Simulation summary

Formula  Symmetry  System  Functional  Remark  Surface energy [J/m²]
wurtzite GaSb  P63mc  (10-10) surface, 7.5 Å film  DFT (PBEsol)  -  0.47
WPtNi  Imm2, No. 44  (100) facet, 6.8 Å slab  DFT (PBE)  doubtful: it includes the strain energy of another functional's geometry  2.91